{"compound": "Ti2FeCo9", "space_group": "P4/mmm", "method": "r²SCAN", "remark": "doubtful; without LO-TO splitting", "highest optical phonon frequency at Γ [cm^-1]": 311}
{"compound": "tetragonal SrCo3O4", "space_group": "P4/mmm", "method": "MACE-MPA-0 (machine-learned potential)", "remark": "without LO-TO splitting", "highest optical phonon frequency at Γ [cm^-1]": 425}
{"compound": "rhombohedral Li4Zn3", "space_group": "R-3m", "system": "initial space group C2/m", "method": "PET-OMAD-S (machine-learned potential)", "remark": "without LO-TO splitting", "highest optical phonon frequency at Γ [cm^-1]": 400}
{"compound": "rhombohedral Cd3Zn2SSe4", "space_group": "R3m", "method": "Stillinger-Weber (force field)", "remark": "without LO-TO splitting", "highest optical phonon frequency at Γ [cm^-1]": 369}
{"compound": "orthorhombic Cu2CdSiS2Se2", "space_group": "Fmm2", "method": "GGA-PBEsol", "remark": "without LO-TO splitting", "highest optical phonon frequency at Γ [cm^-1]": 458}
{"compound": "Nb2Fe3Mo", "space_group": "R-3m", "method": "GGA-PBEsol", "remark": "without LO-TO splitting", "highest optical phonon frequency at Γ [cm^-1]": 317}
{"compound": "rhombohedral CsClF6", "space_group": "R-3m", "method": "GGA-PBEsol", "remark": "without LO-TO splitting", "highest optical phonon frequency at Γ [cm^-1]": 608}
{"compound": "orthorhombic Zr3Ti2Si3", "space_group": "Cmcm", "method": "PET-OMat-S (machine-learned potential)", "remark": "without LO-TO splitting", "highest optical phonon frequency at Γ [cm^-1]": 452}
{"compound": "trigonal MgYRh2Ge2", "space_group": "P-3m1", "method": "GGA-PBEsol", "remark": "without LO-TO splitting", "highest optical phonon frequency at Γ [cm^-1]": 336}
{"compound": "monoclinic C12H8AgN5O3", "space_group": "C2", "system": "external pressure of 4 GPa", "method": "MACE-MPA-0+D3(BJ) (machine-learned potential)", "remark": "doubtful: it relaxed to a cell whose proportions differ from the given one's by over 8%; without LO-TO splitting", "highest optical phonon frequency at Γ [cm^-1]": 3207}
{"compound": "hexagonal Y3Pt2AuIn3", "space_group": "P-62m", "method": "GGA-PBEsol", "remark": "without LO-TO splitting", "highest optical phonon frequency at Γ [cm^-1]": 183}
{"compound": "Sr2ZrNi3Sb4", "space_group": "P-4m2", "method": "GGA-PBEsol", "remark": "without LO-TO splitting", "highest optical phonon frequency at Γ [cm^-1]": 226}
{"compound": "tetragonal Ga3SbAs2", "space_group": "I-4m2", "method": "GGA-PBEsol", "remark": "without LO-TO splitting", "highest optical phonon frequency at Γ [cm^-1]": 248}
{"compound": "cubic V6NiGa", "space_group": "Pm-3", "method": "SevenNet-0 (machine-learned potential)", "remark": "without LO-TO splitting", "highest optical phonon frequency at Γ [cm^-1]": 211}
{"compound": "orthorhombic Sc3In2N5", "space_group": "Immm", "method": "SevenNet-0 (machine-learned potential)", "remark": "without LO-TO splitting", "highest optical phonon frequency at Γ [cm^-1]": 534}
{"compound": "orthorhombic MoSn2", "space_group": "Fddd", "method": "SevenNet-0 (machine-learned potential)", "remark": "without LO-TO splitting", "highest optical phonon frequency at Γ [cm^-1]": 195}
{"compound": "tetragonal IrMn2Al3", "space_group": "P4/mmm", "method": "SevenNet-0 (machine-learned potential)", "remark": "without LO-TO splitting", "highest optical phonon frequency at Γ [cm^-1]": 308}
{"compound": "AsCl3", "space_group": "R-3", "system": "at 4 GPa", "method": "r2SCAN+D3(BJ)", "remark": "without LO-TO splitting", "highest optical phonon frequency at Γ [cm^-1]": 389}
{"compound": "orthorhombic Rb2Pt3S4", "space_group": "Fmmm", "system": "under biaxial strain of -3% in the (001) plane, other dimensions fixed", "method": "GGA-PBEsol", "remark": "without LO-TO splitting", "highest optical phonon frequency at Γ [cm^-1]": 393}
{"compound": "C16H6Cl2N4", "space_group": "P21/c", "system": "at 4 GPa", "method": "HSE06+D3(BJ)", "remark": "without LO-TO splitting", "highest optical phonon frequency at Γ [cm^-1]": 3266}
{"compound": "tetragonal Mg2SnSiN4", "space_group": "I-42m", "method": "GGA-PBEsol", "remark": "without LO-TO splitting", "highest optical phonon frequency at Γ [cm^-1]": 775}
{"compound": "MgCd2Sc6Ga3", "space_group": "C2/m", "method": "MACE-MPA-0 (machine-learned potential)", "remark": "without LO-TO splitting", "highest optical phonon frequency at Γ [cm^-1]": 277}
{"compound": "cubic Ti2Ni6B", "space_group": "Fm-3m", "method": "MACE-MPA-0 (machine-learned potential)", "remark": "without LO-TO splitting", "highest optical phonon frequency at Γ [cm^-1]": 663}
{"compound": "tetragonal LaRuPb", "space_group": "P4/nmm", "method": "HSE", "remark": "without LO-TO splitting", "highest optical phonon frequency at Γ [cm^-1]": 172}
{"compound": "tetragonal La2Ir4GaGe3", "space_group": "P-4m2", "method": "GGA-PBEsol", "remark": "without LO-TO splitting", "highest optical phonon frequency at Γ [cm^-1]": 272}
{"compound": "rhombohedral ScInTe2", "space_group": "R-3m", "method": "HISS", "remark": "without LO-TO splitting", "highest optical phonon frequency at Γ [cm^-1]": 247}
{"compound": "Cs2CAs2", "space_group": "I4/mmm", "method": "r²SCAN", "remark": "without LO-TO splitting", "highest optical phonon frequency at Γ [cm^-1]": 1111}
{"compound": "tetragonal Zr4MoGe3", "space_group": "I4/mcm", "method": "PET-MAD-S 1.6 (machine-learned potential)", "remark": "without LO-TO splitting", "highest optical phonon frequency at Γ [cm^-1]": 267}
{"compound": "tetragonal NbZn2In", "space_group": "P4/mmm", "method": "PET-MAD-S 1.6 (machine-learned potential)", "remark": "without LO-TO splitting", "highest optical phonon frequency at Γ [cm^-1]": 232}
{"compound": "monoclinic Zr2MnSi2", "space_group": "C2/m", "method": "MACE-MPA-0 (machine-learned potential)", "remark": "without LO-TO splitting", "highest optical phonon frequency at Γ [cm^-1]": 404}
{"compound": "Fr3RbCu4", "space_group": "Pmmm", "method": "HSE", "remark": "without LO-TO splitting", "highest optical phonon frequency at Γ [cm^-1]": 66}
{"compound": "tetragonal BaLiSeF", "space_group": "P4/nmm", "method": "WC", "remark": "without LO-TO splitting", "highest optical phonon frequency at Γ [cm^-1]": 403}